[GGA-PBEsol] nickel (Fm-3m), free-standing 1.2 nm thick (111) film, 6-layer slab: electronic density of states at the Fermi energy, N(EF) = 1.70 states/(eV atom)
[r2SCAN on PBEsol geometries] rhodium metal (Fm-3m), randomly placed Ge atoms on Rh sites, c = 2.9/100 per lattice site: electronic density of states at the Fermi energy, N(EF) = 1.1 states/(eV atom)
[PBEsol on rescaled r2SCAN geometries] AlCu3 (Pmmn), free-standing 1.26 nm thick (100) film, 6-layer slab, cell setting with a shorter than b: electronic density of states at the Fermi energy, N(EF) = 0.364 states/(eV atom)
[LDA on PBEsol geometries] iridium (Fm-3m), randomly placed Sn atoms on Ir sites, c = 2.9/100 per lattice site: electronic density of states at the Fermi energy, N(EF) = 0.88 states/(eV atom)
[LDA on PBEsol geometries] tantalum metal (Im-3m), randomly placed Mo atoms on Ta sites, c = 12.0/100 per lattice site: electronic density of states at the Fermi energy, N(EF) = 1.1 states/(eV atom)
[r²SCAN] osmium monosilicide (Pm-3m), free-standing 0.94 nm diameter [100] nanowire, 16-atom Os8Si8 repeat unit (remark: magnetic here, unlike the bulk, perhaps spuriously; functionals differ widely on its moments; its moments gain little, and may vanish with more k-points): electronic density of states at the Fermi energy, N(EF) = 0.508 states/(eV atom)
[LDA on PBEsol geometries] ZrSi2 (Cmcm), randomly placed interstitial N atoms, 5.9 per 100 lattice sites (remark: the interstitials may not be on their most stable site): electronic density of states at the Fermi energy, N(EF) = 0.27 states/(eV atom)
[r²SCAN] Ru2Al3 (I4/mmm), free-standing 0.77 nm diameter [110] nanowire, 15 atoms per repeat, as Al9Ru6: electronic density of states at the Fermi energy, N(EF) = 0.282 states/(eV atom)
[GGA-PBEsol] tungsten (Im-3m), randomly placed Ru atoms on W sites, c = 3.0/100 per lattice site: electronic density of states at the Fermi energy, N(EF) = 0.58 states/(eV atom)
[RPBE on rescaled r2SCAN geometries] W2N (I41/amd), free-standing 0.38 nm thick (101) film, 6 atomic layers, both faces W-terminated and cut 0.94 Å above the next N/W layer: electronic density of states at the Fermi energy, N(EF) = 0.973 states/(eV atom)
[r²SCAN] molybdenum (Im-3m), free-standing 1.18 nm thick (111) film, slab of 13 atomic layers, ordered H adlayer (5.8 atoms/nm²) on the top surface: electronic density of states D(EF) per atom of the conducting material = 0.673 states/(eV atom)
[RPBE on rescaled r2SCAN geometries] Cu2Al3 (P-3m1), free-standing 0.82 nm thick (11-20) film, 4 atomic layers: electronic density of states at the Fermi energy, N(EF) = 0.328 states/(eV atom)
[LDA on PBEsol geometries] ruthenium metal (P63/mmc), randomly placed Sn atoms on Ru sites, c = 3.1/100 per lattice site: electronic density of states at the Fermi energy, N(EF) = 0.80 states/(eV atom)
[r²SCAN] AlSc (Pm-3m), free-standing 1.52 nm diameter [100] nanowire, 32-atom Al16Sc16 repeat unit (remark: magnetic here, unlike the bulk, perhaps spuriously): electronic density of states at the Fermi energy, N(EF) = 0.503 states/(eV atom)
[RPBE on rescaled r2SCAN geometries] hafnium mononitride (Fm-3m), free-standing 1.75 nm thick (110) film, 11-layer slab: electronic density of states at the Fermi energy, N(EF) = 0.357 states/(eV atom)
[GGA-PBEsol] titanium disilicide (Fddd), randomly placed Ir atoms on Ti sites, 9% of Ti sites, equivalent to 2.9 per 100 total lattice sites: electronic density of states at the Fermi energy, N(EF) = 0.33 states/(eV atom)